Simulation summary

Task: estimate the HSEsol result for ScPb2TaO6 (Pmm2) (-1% uniaxial strain along [001]).
Answer: calculated energy gap 3.64 eV

Task: estimate the MACE-MPA-0 (machine-learned potential) result for HfGeSi<sub>2</sub>S<sub>8</sub> (P3m1, trigonal).
Answer: cell volume per atom 43.2 Å^3/atom

Q: What does rev-vdW-DF2 give for Zn<sub>2</sub>HfSnO<sub>6</sub> (R3, rhombohedral) (4 GPa)?
A: The electron band mass is 0.30 m₀.

Q: What does PBEsol give for Al<sub>2</sub>ZrO<sub>5</sub> (Cmcm, orthorhombic) ((001)-plane biaxial strain: +1%)?
A: The m<sub>h</sub>* (harmonic average over directions) is 1.087 m₀, the total energy per atom referenced to zero strain is 2.095 meV atom⁻¹ and the mean in-plane stress σ<sub>∥</sub> (positive = tensile) is 2.999 GPa.